Computed values

With SevenNet-0 (machine-learned potential), we obtain for cubic AlIrHfMg (F4̄3m) a shear modulus (Hill average) of 14.96 GPa, a Young's modulus (Hill average) of 43.23 GPa, an elastic constant C11 of 140.1 GPa, an elastic constant C12 of 127.6 GPa, an elastic constant C44 of 26.49 GPa and a Poisson's ratio (Hill average) of 0.445. With MACE-MPA-0 (machine-learned potential), we obtain for RbTlO (R3m) a shear modulus (Hill average) of 10.44 GPa, a Young's modulus (Hill average) of 27.59 GPa, an elastic constant C11 of 44.54 GPa, an elastic constant C12 of 21.13 GPa, an elastic constant C13 of 12.13 GPa and an elastic constant C33 of 51.66 GPa. With GGA-PBEsol, we obtain for rhombohedral Cd₂Pb₃SeTe₄ (R3̄m) a shear modulus (Hill average) of 20.80 GPa, a Young's modulus (Hill average) of 54.93 GPa, an elastic constant C11 of 79.12 GPa, an elastic constant C12 of 35.86 GPa, an elastic constant C13 of 40.20 GPa and an elastic constant C33 of 69.07 GPa. Calculations on orthorhombic GaZnNi (Pmmm) with SevenNet-0 (machine-learned potential) yield a shear modulus (Hill average) of 34.77 GPa, a Young's modulus (Hill average) of 94.43 GPa, a Poisson's ratio (Hill average) of 0.358, a longitudinal speed of sound in a polycrystal of 4.715 km/s, a transverse speed of sound in a polycrystal of 2.219 km/s and an elastic Debye temperature of 300.2 K. With GGA-PBEsol, we obtain for trigonal Hg₂Au₂Ba₃As₄ (P3̄m1) a shear modulus (Hill average) of 22.91 GPa, a Young's modulus (Hill average) of 60.46 GPa, an elastic constant C11 of 116.0 GPa, an elastic constant C12 of 44.99 GPa, an elastic constant C13 of 29.73 GPa and an elastic constant C33 of 76.09 GPa. Calculations on monoclinic GaNa₄I₂Cl₃ (Cm) with GGA-PBEsol yield a shear modulus (Hill average) of 10.52 GPa, a Young's modulus (Hill average) of 27.05 GPa, a highest zone-centre vibration of the computed cell of 191.8 cm⁻¹, an energy of mixing from Na4GaI5 and Na4GaCl5 in the C2/m structure of 25.61 meV/atom, a Poisson's ratio (Hill average) of 0.285 and a longitudinal speed of sound in a polycrystal of 3.296 km/s. Calculations on monoclinic HgCdMgSe₃ (Cm) with PET-MAD-S 1.6+D3(BJ) (machine-learned potential) yield a shear modulus (Hill average) of 15.05 GPa, a Young's modulus (Hill average) of 40.98 GPa, a Poisson's ratio (Hill average) of 0.361, a longitudinal speed of sound in a polycrystal of 3.477 km/s, a transverse speed of sound in a polycrystal of 1.621 km/s and an elastic Debye temperature of 179.5 K. With PET-OMat-S (machine-learned potential), we obtain for cubic BiNa₂Cs (Fm3̄m) a shear modulus (Hill average) of 6.02 GPa, a Young's modulus (Hill average) of 15.89 GPa, an elastic constant C11 of 27.93 GPa, an elastic constant C12 of 8.22 GPa, an elastic constant C44 of 4.27 GPa and a Poisson's ratio (Hill average) of 0.321. With GGA-PBEsol, we obtain for CaHfN2 (I41/amd) a shear modulus (Hill average) of 88.90 GPa, a Young's modulus (Hill average) of 229.2 GPa, an elastic constant C11 of 386.3 GPa, an elastic constant C12 of 89.96 GPa, an elastic constant C13 of 84.12 GPa and an elastic constant C33 of 342.8 GPa. Calculations on hexagonal GaAgY (P6̄m2) with PET-OMAD-S (machine-learned potential) yield a shear modulus (Hill average) of 39.87 GPa, a Young's modulus (Hill average) of 102.0 GPa, an elastic constant C11 of 157.9 GPa, an elastic constant C12 of 59.50 GPa, an elastic constant C13 of 45.84 GPa and an elastic constant C33 of 98.63 GPa. With PET-OMat-S (machine-learned potential), we obtain for Zr2TiNbGe2 (P-4m2) a shear modulus (Hill average) of 42.69 GPa, a Young's modulus (Hill average) of 116.0 GPa, an elastic constant C11 of 164.1 GPa, an elastic constant C12 of 158.7 GPa, an elastic constant C13 of 77.01 GPa and an elastic constant C33 of 271.8 GPa. Calculations on hexagonal GaAuHf₄N₂ (P6̄m2) with PET-MAD-S 1.6 (machine-learned potential) yield a shear modulus (Hill average) of 89.76 GPa, a Young's modulus (Hill average) of 226.4 GPa, an elastic constant C11 of 274.2 GPa, an elastic constant C12 of 82.09 GPa, an elastic constant C13 of 110.1 GPa and an elastic constant C33 of 268.9 GPa. With PET-OMat-S (machine-learned potential), we obtain for tetragonal Fe₂Pt₅Co (I4/mmm) a shear modulus (Hill average) of 97.43 GPa, a Young's modulus (Hill average) of 247.7 GPa, an elastic constant C11 of 347.2 GPa, an elastic constant C12 of 62.58 GPa, an elastic constant C13 of 132.6 GPa and an elastic constant C33 of 272.8 GPa. Calculations on Ag3SbS2TeSe (P1) with PET-OMAD-S (machine-learned potential) yield a shear modulus (Hill average) of 12.19 GPa, a Young's modulus (Hill average) of 32.63 GPa, a highest zone-centre vibration of the computed cell of 316.4 cm⁻¹, an energy of mixing from Ag3SbS2Se2 and Ag3SbS2Te2 in the C2 structure of 1.303 meV/atom, a Poisson's ratio (Hill average) of 0.339 and a longitudinal speed of sound in a polycrystal of 2.937 km/s. With PET-MAD-S 1.6 (machine-learned potential), we obtain for tetragonal CuCdMg (P4/nmm) a shear modulus (Hill average) of 23.34 GPa, a Young's modulus (Hill average) of 62.28 GPa, an elastic constant C11 of 89.36 GPa, an elastic constant C12 of 58.91 GPa, an elastic constant C13 of 55.51 GPa and an elastic constant C33 of 62.53 GPa. With PET-MAD-S 1.6 (machine-learned potential), we obtain for La2TeS (P63/mmc) a shear modulus (Hill average) of 27.48 GPa, a Young's modulus (Hill average) of 72.42 GPa, an elastic constant C11 of 86.77 GPa, an elastic constant C12 of 48.30 GPa, an elastic constant C13 of 56.51 GPa and an elastic constant C33 of 106.9 GPa. Calculations on monoclinic Zn₂Mg₂La (C2/m) with MACE-MPA-0 (machine-learned potential) (remark: doubtful: it relaxed to a cell whose proportions differ from the given one's by over 8%) yield a shear modulus (Hill average) of 19.84 GPa, a Young's modulus (Hill average) of 51.80 GPa, a Poisson's ratio (Hill average) of 0.305, a longitudinal speed of sound in a polycrystal of 4.002 km/s, a transverse speed of sound in a polycrystal of 2.118 km/s and an elastic Debye temperature of 244.7 K. Calculations on tetragonal PtGdLiGe₂ (I4̄m2) with SevenNet-l3i5 (machine-learned potential) yield a shear modulus (Hill average) of 31.42 GPa, a Young's modulus (Hill average) of 84.87 GPa, an elastic constant C11 of 124.6 GPa, an elastic constant C12 of 68.19 GPa, an elastic constant C13 of 83.32 GPa and an elastic constant C33 of 138.1 GPa. With PET-OMAD-S (machine-learned potential), we obtain for cubic Pd₄Sc₃Li (Im3̄m) a shear modulus (Hill average) of 28.62 GPa, a Young's modulus (Hill average) of 78.52 GPa, a highest zone-centre vibration of the computed cell of 334.6 cm⁻¹, an energy of mixing from ScPd and LiPd in the Pm-3m structure of -23.63 meV/atom, a Poisson's ratio (Hill average) of 0.372 and a longitudinal speed of sound in a polycrystal of 4.430 km/s. Calculations on orthorhombic W₆B₃C (Amm2) with MACE-MPA-0 (machine-learned potential) yield a shear modulus (Hill average) of 122.5 GPa, a Young's modulus (Hill average) of 332.8 GPa, a Poisson's ratio (Hill average) of 0.359, a longitudinal speed of sound in a polycrystal of 5.748 km/s, a transverse speed of sound in a polycrystal of 2.699 km/s and an elastic Debye temperature of 402.7 K. With PET-OMAD-S (machine-learned potential), we obtain for orthorhombic AuNaRbSb (Ama2) a shear modulus (Hill average) of 5.79 GPa, a Young's modulus (Hill average) of 15.73 GPa, a Poisson's ratio (Hill average) of 0.358, a longitudinal speed of sound in a polycrystal of 2.151 km/s, a transverse speed of sound in a polycrystal of 1.010 km/s and an elastic Debye temperature of 107.5 K. Calculations on rhombohedral AlTiH₆ (R3̄) with PET-OMat-S (machine-learned potential) (remark: doubtful: it relaxed to a cell whose proportions differ from the given one's by over 8%) yield a shear modulus (Hill average) of 18.52 GPa, a Young's modulus (Hill average) of 47.02 GPa, an elastic constant C11 of 51.30 GPa, an elastic constant C12 of 10.33 GPa, an elastic constant C13 of 29.53 GPa and an elastic constant C33 of 92.96 GPa. Calculations on monoclinic GaAl₂Pd₃O₆ (C2/m) with MACE-MPA-0 (machine-learned potential) yield a shear modulus (Hill average) of 35.06 GPa, a Young's modulus (Hill average) of 94.55 GPa, a highest zone-centre vibration of the computed cell of 539.5 cm⁻¹, an energy of mixing from PdGaO2 and PdAlO2 in the R-3m structure of 15.68 meV/atom, a Poisson's ratio (Hill average) of 0.348 and a longitudinal speed of sound in a polycrystal of 4.754 km/s. With SevenNet-l3i5 (machine-learned potential), we obtain for orthorhombic AlFe₂Zr₂ (Immm) a shear modulus (Hill average) of 30.10 GPa, a Young's modulus (Hill average) of 83.63 GPa, a Poisson's ratio (Hill average) of 0.389, a longitudinal speed of sound in a polycrystal of 5.035 km/s, a transverse speed of sound in a polycrystal of 2.144 km/s and an elastic Debye temperature of 284.6 K.